1. Na$_{3}$La$_{3}$S$_{3}$Te$_{2}$Se (space group Cm, #8): HISS lowest optical phonon at the zone centre (negative if imaginary) 58.39 cm⁻¹